Calculated properties

Within r²SCAN+rVV10 shifted to the HSE06 gap, rhombohedral Cs3Rb3CaCl8 (R-3m) is found to have a threshold energy for direct absorption of 1 per micrometer of 6.24 eV, a calculated excess of the optical onset over the energy gap of 0.04 eV, a threshold energy for direct absorption of 10 per micrometer of 7.26 eV, a direct contribution to the absorption coefficient at 589 nm of 0.00 per μm and an ideal PCE at 0.5 μm absorber thickness (direct transitions only) of 0.0 %.